| Formula | System | Method | Remark | Overall barrier to travel 10 Å from the most stable position [eV] |
|---|---|---|---|---|
| extra lithium atom in organosilicate glass (SiCOH) with one methyl group per three Si | total charge +1, sample mean over the set of cells | HSE06 on r2SCAN geometries | not checked against measurements; the glass is a bond-switching model | 0.76 |
| Na atom inserted into amorphous Si4O5N2 | total charge 0, sample mean over the set of cells | PBEsol on r2SCAN geometries | not checked against measurements; a learned potential made the glass; charge or spin leaves the guest in some cells | 1.34 |
| an extra Rh atom in amorphous InGaZnO4 | charge +2, mean over cells | r2SCAN+rVV10 on r2SCAN geometries | not checked against measurements; a learned potential made the glass; charge or spin leaves the guest in some cells; a lower path may be missing | 3.06 |
| Sn atom inserted into amorphous SiO2 | total charge +1, sample mean over the set of cells | r2SCAN | this method missed its lab check; a learned potential made the glass | 0.81 |
| Ga atom inserted into amorphous AlN | total charge +1, sample mean over the set of cells | r2SCAN | not checked against measurements; a learned potential made the glass; charge or spin leaves the guest in some cells; a lower path may be missing | 3.64 |
| extra Zn atom in hydrogenated amorphous silicon carbide (SiC:H) with 42% H | total charge 0, sample mean over the set of cells | HSE06 on r2SCAN geometries | not checked against measurements; the glass is a bond-switching model | 2.25 |
| Cu atom inserted into amorphous TeO2 | total charge 0, sample mean over the set of cells | r2SCAN | not checked against measurements; a learned potential made the glass; charge or spin leaves the guest in some cells | 1.28 |
| a-SiOₓ with x = 1.5 and one extra In atom | total charge +1, sample mean over the set of cells | r2SCAN+rVV10 on r2SCAN geometries | not checked against measurements; the glass is a bond-switching model | 1.39 |
| an extra Cu atom in amorphous SiOCN with 11% H | charge 0, mean over cells | HSE06 on r2SCAN geometries | not checked against measurements; the glass is a bond-switching model | 1.62 |
| Ru atom inserted into amorphous Ta3N5 | total charge +2, sample mean over the set of cells | HSE06 on r2SCAN geometries | not checked against measurements; a learned potential made the glass; an electronic state is unsure | 3.26 |
| Rb atom inserted into amorphous SiO2 | total charge +1, sample mean over the set of cells | r2SCAN | this method missed its lab check; a learned potential made the glass | 1.06 |
| an extra In atom in amorphous Si2N2O | charge +1, mean over cells | DD-PBE0 on r2SCAN geometries | not checked against measurements; a learned potential made the glass; a lower path may be missing | 4.39 |
| an extra Al atom in amorphous SiBCN with 8% H | charge +1, mean over cells | DD-PBE0 on r2SCAN geometries | not checked against measurements; the glass is a bond-switching model; the guest binds to a flaw of the glass in some cells; a lower path may be missing | 5.10 |
| Ir atom inserted into amorphous Si3N4 | total charge 0, sample mean over the set of cells | HSE06 on r2SCAN geometries | not checked against measurements; a learned potential made the glass; the guest binds to a flaw of the glass in some cells | 3.88 |
| Mo interstitial in amorphous SiOCN with an H content of 11% | total charge 0, sample mean over the set of cells | DD-PBE0 on r2SCAN geometries | not checked against measurements; the glass is a bond-switching model; a lower path may be missing; an electronic state is unsure | 3.05 |
| interstitial Cu in a-SiN:H with 20 at.% H | total charge +1, sample mean over the set of cells | HSE06 on r2SCAN geometries | not checked against measurements; the glass is a bond-switching model; the guest binds to a flaw of the glass in some cells | 1.36 |
| Al atom inserted into amorphous Al2SiO5 | total charge 0, sample mean over the set of cells | DD-PBE0 on r2SCAN geometries | not checked against measurements; a learned potential made the glass; a lower path may be missing | 3.04 |
| Ru atom inserted into amorphous Al2SiO5 | total charge +1, sample mean over the set of cells | DD-PBE0 on r2SCAN geometries | not checked against measurements; a learned potential made the glass | 1.91 |
| Rh atom inserted into amorphous HfSiO4 | total charge +1, sample mean over the set of cells | PBEsol on r2SCAN geometries | not checked against measurements; a learned potential made the glass | 1.10 |
| single Mo interstitial in H-free a-SiOC containing 9% C | total charge +1, sample mean over the set of cells | r2SCAN | not checked against measurements; the glass is a bond-switching model; a lower path may be missing | 2.24 |
| Ca atom inserted into amorphous Al2O3 | total charge +2, sample mean over the set of cells | DD-PBE0 on r2SCAN geometries | not checked against measurements; a learned potential made the glass; may be too low, as a lower state was found | 3.96 |
| La atom inserted into amorphous Ta2O5 | total charge +3, sample mean over the set of cells | r2SCAN | not checked against measurements; a learned potential made the glass; a lower path may be missing | 3.38 |
| an extra Cu atom in amorphous SiO2 of low density | charge 0, mean over cells | r2SCAN | not checked against measurements; the glass is a bond-switching model | 0.50 |
| an extra Cu atom in amorphous Ge2As3Se5 | charge +1, mean over cells | PBEsol on r2SCAN geometries | not checked against measurements; a learned potential made the glass; the guest binds to a flaw of the glass in some cells | 0.90 |
| Ni atom inserted into amorphous CaMgSi2O6 | total charge +1, sample mean over the set of cells | r2SCAN | not checked against measurements; a learned potential made the glass | 1.33 |
| an extra Ru atom in amorphous SiOCN with 11% H | charge 0, mean over cells | DD-PBE0 on r2SCAN geometries | not checked against measurements; the glass is a bond-switching model; an electronic state is unsure; a lower path may be missing | 2.86 |
| an extra Zn atom in amorphous MgAl2O4 | charge +2, mean over cells | PBEsol on r2SCAN geometries | not checked against measurements; a learned potential made the glass; a lower path may be missing | 2.01 |
| an extra K atom in organosilicate glass (SiCOH) with one methyl group to three Si | charge +1, mean over cells | r2SCAN | not checked against measurements; the glass is a bond-switching model | 0.52 |
| Ru-atom interstitial in amorphous SiCN:H film material with hydrogen concentration of 39 at.% | total charge 0, sample mean over the set of cells | DD-PBE0 on r2SCAN geometries | not checked against measurements; the glass is a bond-switching model; an electronic state is unsure; a saddle is unconfirmed; a lower path may be missing | 3.43 |
| K atom inserted into amorphous LaAlO3 | total charge +1, sample mean over the set of cells | r2SCAN+rVV10 on r2SCAN geometries | not checked against measurements; a learned potential made the glass | 2.87 |
| an extra Al atom in organosilicate glass (SiCOH) with two methyl groups to three Si | charge +1, mean over cells | r2SCAN+rVV10 on r2SCAN geometries | not checked against measurements; the glass is a bond-switching model; charge or spin leaves the guest in some cells; a lower path may be missing | 3.43 |
| single Ga impurity atom in a bond-switched amorphous SiO2 network at ordinary density | total charge +1, sample mean over the set of cells | r2SCAN+rVV10 on r2SCAN geometries | not checked against measurements; the glass is a bond-switching model | 0.64 |